- SnPt2Y in P6_3/mmc, #194, r2SCAN lattice parameters and atomic positions: DFT (PBEsol) Fermi velocity averaged over the Fermi surface 6.50 ×10⁵ m/s
- inverse perovskite InLa3N, r2SCAN lattice parameters and atomic positions: DFT (PBEsol) (remark: without dispersion, so weakly bound layers or chains may lie too far apart) Fermi velocity averaged over the Fermi surface 4.75 ×10⁵ m/s
- AgPd2Ca2 in Immm, #71, r2SCAN-relaxed structure, a < b < c: LAK Fermi velocity averaged over the Fermi surface 8.24 ×10⁵ m/s
- Ga-I, geometry optimized at the r²SCAN level, axis convention a < c < b: DFT (r2SCAN) Fermi velocity averaged over the Fermi surface 12.8 ×10⁵ m/s
- skutterudite-type NiSb3, r2SCAN lattice parameters and atomic positions: DFT (r2SCAN) Fermi velocity averaged over the Fermi surface 5.17 ×10⁵ m/s
- cubic Laves phase Ir2Lu, r2SCAN lattice parameters and atomic positions: r²SCAN + spin-orbit coupling Fermi velocity averaged over the Fermi surface 2.68 ×10⁵ m/s
- ZrTe in P-6m2, #187, r2SCAN lattice parameters and atomic positions: LAK (remark: its Fermi surface is small, so slight doping could change this greatly) Fermi velocity averaged over the Fermi surface 3.51 ×10⁵ m/s
- Ca2Os3B5 in C2, r2SCAN structure, axes b < c < a: LAK Fermi velocity averaged over the Fermi surface 3.59 ×10⁵ m/s
- GaLa3Br3 in Pm-3m, #221, r2SCAN lattice parameters and atomic positions: hybrid DFT (HSE06) (remark: without dispersion, so weakly bound layers or chains may lie too far apart) Fermi velocity averaged over the Fermi surface 7.22 ×10⁵ m/s
- In3Pt2 in P-3m1, #164, r2SCAN lattice parameters and atomic positions: LAK Fermi velocity averaged over the Fermi surface 11.5 ×10⁵ m/s
- HfNi3 in P63/mmc, r2SCAN structure: DFT (PBEsol) Fermi velocity averaged over the Fermi surface 3.91 ×10⁵ m/s
- Pd2LaSb2 in P4/nmm, #129, r2SCAN lattice parameters and atomic positions: r²SCAN + spin-orbit coupling Fermi velocity averaged over the Fermi surface 6.44 ×10⁵ m/s